Simulation summary

[harmonic transition-state theory on r2SCAN+rVV10//rev-vdW-DF2] IrCl(CO)3* → IrCl(CO)2* + CO* step on a mixed Al/Ir-terminated IrAl(110) slab carrying 2.0 co-adsorbed CH3CH(CH2)CH3 per nm², surface cell area 1.02 nm² (remark: the same calculation in rev-vdW-DF2 missed its lab check on clean surfaces' barriers; may be too fast, as any rise to the separated fragments isn't counted; further bonds break past the saddle): log₁₀ of the reaction probability per gas-surface collision at 300 °C, without blocking by the layer = 0.0
[HSE06 hybrid DFT] zircon-type HfSiO4, H_i–La_Hf pair, charge -1, spin 1/2, about C1 symmetry, nucleus: O with 1 Si at 1.64 Å and 2 Hf at 2.12 to 2.20 Å, 2.14 Å from the atom with the most spin (remark: this charge is never the stable one): ¹⁷O A-tensor eigenvalue of smallest magnitude = -18.1 MHz, ¹⁷O A-tensor eigenvalue of intermediate magnitude = -18.1 MHz, largest-magnitude principal value of the ¹⁷O hyperfine tensor = -42.6 MHz, core contribution to the ¹⁷O Fermi contact term = 6.07 MHz
[ωB97M-V/SMD//B3LYP-D4] aqueous cleavage of the Si-Si bond of SiF3-SiH2BH3⁻ (a cluster model of boron-doped silicon) by F⁻, 3 extra explicit H2O, [etchant] = 1 M, associative alternative to the lowest pathway found (remark: this method missed its lab check; rough, as a constrained structure stands in for a saddle; continuum solvation is poor at so high a charge): maximum Gibbs energy rise from the reactants or any minimum to a later transition state at 25 °C = 145.5 kJ/mol
[r2SCAN+rVV10] clean (101)-oriented anatase-type TiO2 surface, Xe atom (bonded to 2 F) of intact adsorbed XeF2, adsorption density 0.86 nm⁻² (remark: at best metastable, as a reacted form is lower): minimum bond distance r_min(Xe–F) = 1.96 angstrom, longest Xe–F bond length = 2.07 angstrom, height above the topmost non-hydrogen atom of the adsorbate-free surface = 2.4 angstrom
[rev-vdW-DF2] *MoOF4 → *MoOF3 + *F on Mo(110) predosed with oxygen to 10.7 atoms nm⁻², surface cell area 1.12 nm² (remark: this method missed its lab check on clean surfaces' barriers; the layer has a lower arrangement that the search missed; the layer rearranges into a higher form than its reference, and a lower one may exist): energy of the activated complex relative to the reactant in the gas phase = -1.25 eV, ETS(covered) − ETS(clean), both relative to the gas phase = 2.19 eV
[r2SCAN meta-GGA] a-InGaZnO (In:Ga:Zn = 3:2:1), 24 Ga atoms, melt-quench model no. 7, without defects (remark: not checked against measurements; a learned potential made the glass): initial-state Ga 1s core-level shift (CLS) from the mean binding energy of all Ga sites, averaged over the 14 with 4 O nearest neighbours = 0.05 eV, initial-state Ga 1s core-level shift (CLS) from the mean binding energy of all Ga sites, averaged over the 10 with 5 O nearest neighbours = -0.08 eV
[HSE06-D3(BJ)//r2SCAN+rVV10] bare hexagonal La2O3(0001), etch step *OH + *OH → *O + H2O(g) (H2O forming from OH and a neighbouring OH; once the site has reacted with 2 HBr), 1.20 nm² surface cell (remark: not checked against measurements; the initial surface may have a lower form; the product is barely a minimum): reaction energy to the adsorbed final state, before desorption = 1.11 eV
[r2SCAN ΔSCF] TiN(001)/a-ZrO2/TiN(001) MIM structure with 5.2 added oxygen atoms per nm², O atom (bonded to 3 Zr at 2.00 to 2.25 Å; 1.9 Å from the defect's centre; 5.3 Å into the amorphous ZrO2 from the electrode's outer plane) at an O vacancy (4.1 Å into the amorphous ZrO2 from the electrode's outer plane) in a stack (remark: atoms' shifts narrowly missed their lab check; one small model of the interface; includes a wider rearrangement of the stack; atoms move off their sites; a lower structure may be missing; the shift's zero is unsure by a few tenths of an eV): O 1s core-level shift (CLS) referenced to the average binding energy 3 to 5.5 Å from the metal in amorphous ZrO2 with the defect absent = -0.11 eV
[rev-vdW-DF2] an adlayer of AlCl on Al-terminated Ni2Al3(10-11), 1.21 nm² cell (remark: at best metastable in rev-vdW-DF2): φ (coverage 10.8 nm⁻²) = 4.92 eV, q_Bader per adsorbate (average, 10.8 nm⁻²) = -0.20 e
[r2SCAN meta-GGA] HfZrO4 in Pc, Al on Hf's site next to Si on Hf's site, polar orthorhombic phase, Hf and Zr in alternate (001) planes, charge -1, C1 symmetry, atom: the defect's Si, with 4 O as neighbours: largest wavenumber from the one-atom partial Hessian (rest of the lattice frozen) = 654 1/cm, Einstein-oscillator wavenumber ν̃_E for one atom vibrating along its second-stiffest axis in an otherwise rigid lattice = 628 1/cm, Einstein wavenumber along the softest principal axis (all other atoms fixed) = 553 1/cm
[r2SCAN+rVV10] α-cristobalite SiO2(101) surface with 4.9 single silanol groups per nm², gain peak (mostly the O-H stretch of hydrogen-bonded OH bonded to Si) in the infrared difference spectrum (after less before, reacting groups only, field normal to the surface, 20 cm-1 line width) of the step O-H* + SiMe3(NC4H8) → O-SiMe2(NC4H8)* + CH4, cell area 1.6 nm² (remark: such values missed their lab check in r2SCAN+rVV10; the product may have lower forms): band position (harmonic approximation) = 2354 1/cm
[r2SCAN ΔSCF on r2SCAN+rVV10 geometries] chlorinated α-Al2O3 (0001), terminal Cl at 5.1 nm⁻², bridging OH at 5.1 nm⁻², N atom (in C4H12NSi; bonded to 2 C and Si, and to Al of the surface) of the adsorbed product of the step O-H* + SiH2(NEt2)2 → O-SiH2(NEt2)* + HNEt2, adsorption density 0.73 nm⁻² (remark: not checked against measurements; the product may have lower forms): ΔEB(N 1s) vs. N bonded to 2 C and Si in gas-phase SiH2(NEt2)2 = 1.76 eV, initial-state part of the N 1s shift (relative to N bonded to 2 C and Si in gaseous SiH2(NEt2)2) = 2.87 eV, final-state (screening) part of the N 1s shift (relative to N bonded to 2 C and Si in gaseous SiH2(NEt2)2) = -1.11 eV
[r2SCAN+rVV10] LaCl3(10-10), reaction La(OH)* + 2 Cl* → La vacancy + LaCl2(OH)(g) at a top La atom (originally bonded to 8 Cl), 1.96 nm² cell (remark: not checked against measurements): energy to desorb the etch product = 5.12 eV
[rev-vdW-DF2] β-Si3N4(0001) with 6.0 NH2 and 6.0 NH per nm², band of the antisymmetric deformation of CH3 bonded to N (mixed with the antisymmetric deformation of CH3 bonded to C; 4 modes per cell) at the reacting site after the step N-H* + Mo(NtBu)2(NMe2)2 → N-Mo(NtBu)2(NMe2)* + HNMe2, 1.5 nm² cell (remark: such values missed their lab check in r2SCAN+rVV10; the product may have lower forms): ω_harm (intensity-weighted mean) = 1425 1/cm
[r2SCAN with a full core hole] amorphous Ga-Zn oxide (Ga:Zn = 1:5), O atom (neighbours Zn at 1.87 Å (which has 4 O), Zn at 1.91 Å (4 O), Zn at 1.93 Å (4 O)), defect-free, quenched sample 2, 1 eV broadening, energy scale calibrated to ZnO's measured peak (remark: such values missed their lab check; a learned potential made the glass): E_onset (O K-edge, σ = 0.25 Mb) = 531.59 eV, center of mass of the O K-edge XAS spectrum between 528 and 548 eV = 538.52 eV, position of the 1st of 3 absorption peaks at the O K edge = 533.3 eV, O K-edge XAS peak position (peak 2 of 3) = 536.4 eV, oxygen K-edge NEXAFS peak position (3rd peak out of 3) = 544.8 eV
[r2SCAN-D4/SMD//B3LYP-D4] Si–Ge bond oxidation in SiH2(GeH3)-GeH3 (SiGe model cluster) by aqueous HO2⁻, non-concerted oxidation, 1 mol dm⁻³ etchant, no further explicit water molecules (remark: this method missed its lab check; with so few waters the separated reactants lie too high, so the etchant seems too reactive): free energy of the pre-reaction complex with respect to the isolated reactants at 25 °C = 22.1 kJ/mol, G(adduct intermediate) − G(separated reactants) at 25 °C = -25.7 kJ/mol, free energy of the second transition state (formation of the Ge-O bond with cleavage of the Si-Ge and O-O bonds) with respect to the isolated reactants at 25 °C = -24.5 kJ/mol, Gibbs free energy change from the separated reactants to the product complex at 25 °C = -429.1 kJ/mol